According to MACE-MPA-0+D3(BJ) (machine-learned potential), Lu substituting for Bi (site 2 of 2) in BiTaO4 (space group P-1) (1 in 4) has a ΔE_sub of -5.90 eV.
At the DFT-PBEsol level, Ga replacing B (3-fold site) in Ti₃B₄ (space group C2/m, monoclinic) (1 in 20) shows a ΔE_sub of 3.40 eV.
According to hybrid DFT (HSE06), Se replacing Sb (next to 3 Cd and 1 Sb) in Cd₃Tl₂Sb₃ (space group P-1, triclinic) (1 in 12) (remark: doubtful: it includes the strain energy of another functional's geometry) has a ΔE_sub of -0.25 eV.
At the MS1 level, Ca replacing Sr in SrPd₄Ag (space group F-43m, cubic) (1 in 4) (remark: doubtful: it includes the strain energy of another functional's geometry) shows a ΔE_sub of -0.42 eV.
At the DFT-PBEsol level, K replacing La (next to 8 Ge and 4 Pt) in La₂PtGe₃ (space group Pmm2, orthorhombic) (1 in 8) shows a ΔE_sub of 2.61 eV.
According to DFT (r2SCAN), Ta replacing Ni in rhombohedral Ni₃C (1 in 24) has a ΔE_sub of -0.24 eV.
At the mBEEF level, Ge replacing Ga in Cu₂MnGaSe₄ (space group I-42m, tetragonal) (1 in 4) (remark: doubtful: it includes the strain energy of another functional's geometry) shows a ΔE_sub of 0.73 eV.
According to AM05, Sn substituting for Mg (next to 1 Mg, 3 Ru and 12 Zn) in Mg3RuZn8 (space group P3m1) (1 in 9) (remark: doubtful: it includes the strain energy of another functional's geometry) has a ΔE_sub of 0.87 eV.
According to PET-OMAD-S (machine-learned potential), Si replacing In (site 1 of 2) in InSb-IV (space group Cmcm, orthorhombic) (1 in 12) has a ΔE_sub of 0.94 eV.
According to hybrid DFT (HSE06), Be substituting for Fe (site 1 of 2) in Fe3O4 (space group Amm2) (1 in 18) (remark: doubtful: it includes the strain energy of another functional's geometry) has a ΔE_sub of -2.32 eV.
According to optPBE-vdW, Ta substituting for Zr (14-fold site) in Zr3Pt5 (space group P4/mmm) (1 in 12) (remark: doubtful: it includes the strain energy of another functional's geometry) has a ΔE_sub of 1.12 eV.
At the DFT (r2SCAN) level, Zr replacing Ca in Ca₂IrPt₃Si₄ (space group C222, orthorhombic) (1 in 6) shows a ΔE_sub of 0.30 eV.
At the hybrid DFT (HSE06) level, Mg replacing In (site 1 of 5) in In₅GaPSb₅ (space group Cm, monoclinic) (1 in 15) shows a ΔE_sub of 0.22 eV.
At the MS-B86bl level, Hg replacing In (10-fold site) in BaRh₂In₉ (space group P6/mmm, hexagonal) (1 in 18) (remark: doubtful: it includes the strain energy of another functional's geometry) shows a ΔE_sub of 0.00 eV.
According to AM05, O replacing N (site 2 of 4) in ZrTi₂N₃ (space group P-3m1, trigonal) (1 in 24) (remark: doubtful: it includes the strain energy of another functional's geometry) has a ΔE_sub of -1.45 eV.
According to DFT (LDA), Te replacing S in B1 YS (1 in 16) has a ΔE_sub of 2.49 eV.
At the DFT (r2SCAN) level, Sn replacing Ge in CaLaPd₄Ge₂ (space group P-6m2, hexagonal) (1 in 8) shows a ΔE_sub of -0.04 eV.
At the DFT (r2SCAN) level, Mo replacing Hf (14-fold site) in Hf₆CoP₂ (space group P31m, trigonal) (1 in 18) shows a ΔE_sub of 0.42 eV.
At the DFT-PBEsol level, Bi replacing Nb (next to 3 C) in Nb₄Al₂CN (space group P-3m1, trigonal) (1 in 16) shows a ΔE_sub of 5.36 eV.
At the DFT-PBEsol level, Cd replacing Si in wurtz-stannite Cu₂ZnSiS₄ (1 in 4) shows a ΔE_sub of 1.82 eV.
At the hybrid DFT (HSE06) level, Si replacing As (next to 4 Al) in Al₂BP₂As (space group P3m1, trigonal) (1 in 8) (remark: doubtful: it includes the strain energy of another functional's geometry) shows a ΔE_sub of 2.14 eV.
At the DFT-PBEsol level, La replacing Sc in wolframite-type ScNbO₄ (1 in 4) shows a ΔE_sub of 0.51 eV.
According to DFT (r2SCAN), Te replacing B in V₃B₂ (space group P4/mbm, tetragonal) (1 in 12) has a ΔE_sub of 5.77 eV.
At the r2SCAN+D3(BJ) level, Cl replacing S (site 4 of 4) in PbZnS₂ (space group P3m1, trigonal) (1 in 16) shows a ΔE_sub of 0.05 eV.
According to MACE-MPA-0 (machine-learned potential), Cr substituting for Ta in TaTe4 (space group Cccm) (1 in 8) (remark: doubtful) has a ΔE_sub of 1.32 eV.
At the TM level, a Zr substitutional in hcp Co (1 in 36) (remark: doubtful: it includes the strain energy of another functional's geometry) shows a ΔE_sub of 0.56 eV.
At the DFT (r2SCAN) level, S replacing Cl (site 2 of 2) in Cs₄Cl₃Br (space group Cmmm, orthorhombic) (1 in 12) shows a ΔE_sub of 3.33 eV.
At the SOGGA level, In replacing Al in Pd₂Au₂Al (space group I4/mmm, tetragonal) (1 in 5) shows a ΔE_sub of 1.31 eV.
According to hybrid DFT (HSE06), K replacing Ca in CaRu₂P₂ (space group I4/mmm, tetragonal) (1 in 5) has a ΔE_sub of 2.25 eV.
At the DFT-PBEsol level, Au replacing Ti in NiAs-type TiS (1 in 18) shows a ΔE_sub of 4.37 eV.
According to optB88-vdW, vanadium replacing W (next to 2 S and 4 Se) in TaW₃S₅Se₃ (space group Pm, monoclinic) (1 in 6) (remark: doubtful: it includes the strain energy of another functional's geometry) has a ΔE_sub of -0.33 eV.
According to DFT (r2SCAN), P substituting for N (site 2 of 4) in Ga5N4As (space group R3m) (1 in 16) has a ΔE_sub of 1.31 eV.